DFT results

(010)-oriented BaPb4Se5 surface (No. 71), t_film = 9.3 Å by HSE06 hybrid DFT => calculated bandgap energy 1.68 eV
Ti3TaC (No. 12), neutral C monovacancy, 30 atoms per supercell, pure elements as reference by DFT (PBEsol) => defect formation enthalpy ΔHf 2.22 eV